{"compound": "BaSc2P2", "space_group": "I4/mmm", "method": "r2SCAN+rVV10", "colour CIELAB (L*)": 60, "colour CIELAB (a*)": -1, "colour CIELAB (b*)": -5, "colour CIELAB (C*)": 5}
{"compound": "YbPtIn4", "space_group": "Cmcm", "method": "r2SCAN", "colour CIELAB (L*)": 84, "colour CIELAB (a*)": -1, "colour CIELAB (b*)": 1, "colour CIELAB (C*)": 1}
{"compound": "Sc5AsSe5", "space_group": "C2/m", "method": "r2SCAN", "colour CIELAB (L*)": 56, "colour CIELAB (a*)": -2, "colour CIELAB (b*)": -11, "colour CIELAB (C*)": 11}
{"compound": "Ga₄Zn₃AuBa₂", "space_group": "P4̄m2", "method": "r2SCAN", "colour CIELAB (L*)": 79, "colour CIELAB (a*)": 2, "colour CIELAB (b*)": 3, "colour CIELAB (C*)": 3}
{"compound": "Sc3TiC2Se2", "space_group": "P3m1", "method": "r2SCAN", "colour CIELAB (L*)": 70, "colour CIELAB (a*)": -3, "colour CIELAB (b*)": 5, "colour CIELAB (C*)": 6}
{"compound": "CrW₂V₂", "space_group": "C2/m", "method": "r2SCAN", "colour CIELAB (L*)": 81, "colour CIELAB (a*)": -1, "colour CIELAB (b*)": 2, "colour CIELAB (C*)": 2}
{"compound": "Cu₃NiLa₂As₄", "space_group": "P4̄m2", "method": "r2SCAN", "colour CIELAB (L*)": 77, "colour CIELAB (a*)": 0.00, "colour CIELAB (b*)": 4, "colour CIELAB (C*)": 4}
{"compound": "Ga₄Pd₂Sc₃", "space_group": "C2/m", "method": "r2SCAN", "colour CIELAB (L*)": 76, "colour CIELAB (a*)": 1, "colour CIELAB (b*)": 7, "colour CIELAB (C*)": 7}
{"compound": "In₅Cu", "space_group": "I4/mcm", "method": "r2SCAN", "colour CIELAB (L*)": 94, "colour CIELAB (a*)": 0.00, "colour CIELAB (b*)": 0.00, "colour CIELAB (C*)": 0.00}
{"compound": "CrPtZn2", "space_group": "Fm-3m", "method": "r2SCAN", "colour CIELAB (L*)": 77, "colour CIELAB (a*)": 4, "colour CIELAB (b*)": 1, "colour CIELAB (C*)": 4}
{"compound": "Al₃Ni₂Ca", "space_group": "P6/mmm", "method": "r2SCAN", "colour CIELAB (L*)": 73, "colour CIELAB (a*)": 5, "colour CIELAB (b*)": -4, "colour CIELAB (C*)": 6}
{"compound": "GaAgBa₂", "space_group": "R3m", "method": "r2SCAN+rVV10", "colour CIELAB (L*)": 82, "colour CIELAB (a*)": -2, "colour CIELAB (b*)": 13, "colour CIELAB (C*)": 14}